First-principles data

MnAl (space group Pmma) was studied in r²SCAN (remark: metallic, and in good metals electrons carry most of the heat), where its B/G ratio equals 1.35, its longitudinal wave speed c<sub>L</sub> equals 6.03 km/s, its v<sub>t</sub> equals 3.68 km/s, its average sound velocity equals 4.07 km/s, its T<sub>Debye</sub> equals 502 K and its κ<sub>ph</sub>,min equals 1.3 W/(m K).
monoclinic PtAu<sub>8</sub>Zn<sub>2</sub> (space group No. 12) was studied in r²SCAN, where its imaginary part of the interband dielectric function at 3 eV equals 8.7 and its imaginary part of the interband dielectric function at 5 eV equals 5.3.
Within r2SCAN+U, Ra2CoReO6 (space group Fm-3m) is found to have a ΔE<sub>f</sub> of -2.3 eV/atom.
Within r²SCAN, TaNbIr2Ge2 (space group Pm) is found to have a B/G ratio of 2.49, a longitudinal wave speed c<sub>L</sub> of 5.10 km/s, a v<sub>t</sub> of 2.61 km/s, an average sound velocity of 2.92 km/s, a T<sub>Debye</sub> of 333 K and a κ<sub>ph</sub>,min of 0.84 W/(m K).
tetragonal Rb<sub>2</sub>SnI<sub>2</sub>Br<sub>2</sub> (space group No. 139) was studied in r2SCAN+rVV10, where its conduction-band effective mass equals 0.26 m_0.
tetragonal AgAlCl<sub>4</sub> (space group No. 82) was studied in r2SCAN+rVV10, where its principal EFG component V<sub>zz</sub> at the Ag site equals 0.79 ×10²¹ V/m², its η<sub>Q</sub>(Ag) equals 0.00, its principal EFG component V<sub>zz</sub> at the Al site equals 0.29 ×10²¹ V/m², its η<sub>Q</sub>(Al) equals 0.00, its magnitude of the Al quadrupole coupling constant equals 1.02 MHz and its position of the highest-frequency peak in the aluminum NQR spectrum equals 0.306 MHz.
Cs3LiPa2Se6 (space group C2/m) was studied in r2SCAN+rVV10, where its distance between the nearest protactinium and selenium atoms equals 2.88 Å, its distance between the nearest lithium and selenium atoms equals 2.95 Å and its distance between the nearest cesium and selenium atoms equals 3.55 Å.
Within r²SCAN, orthorhombic RaZnH<sub>4</sub> (space group No. 62) is found to have an electron effective mass along b of 0.85 m_0, an electron effective mass m<sub>e</sub>* along the a direction of 1.6 m_0 and an electron effective mass along c of 2.1 m_0.
Within r2SCAN+rVV10, Tl2InUTe4 (space group P2/m) is found to have a principal EFG component V<sub>zz</sub> at the In site of 6.90 ×10²¹ V/m², a η<sub>Q</sub>(In) of 0.12, a magnitude of the In quadrupole coupling constant of 129 MHz and a position of the highest-frequency peak in the indium NQR spectrum of 21.5 MHz.
Within r²SCAN, monoclinic CaIrGaSn (space group No. 12) is found to have a mean Bader charge on calcium atoms of 1.40 e, a mean Bader charge on iridium atoms of -1.62 e, a mean Bader charge on gallium atoms of 0.09 e and a mean Bader charge on tin atoms of 0.13 e.
Chevrel-phase ErMo<sub>6</sub>Se<sub>8</sub> was studied in r²SCAN, where its free-carrier plasma frequency equals 1.25 eV, its root-mean-square Fermi velocity equals 1.54 ×10⁵ m/s, its product of electrical resistivity ρ and carrier mean free path λ equals 51.4 ×10⁻¹⁶ Ω m², its smallest principal plasma frequency equals 0.86 eV, its Drude plasma energy (maximum over directions) equals 1.79 eV and its product of bulk resistivity and mean free path (ρ<sub>0λ</sub>) along the optimal axis equals 25.4 ×10⁻¹⁶ Ω m².
Within r2SCAN+rVV10, orthorhombic La<sub>3</sub>YTe<sub>6</sub> (space group No. 58) is found to have a mean Bader charge on lanthanum atoms of 1.73 e, a mean Bader charge on yttrium atoms of 1.84 e and a mean Bader charge on tellurium atoms of -1.17 e.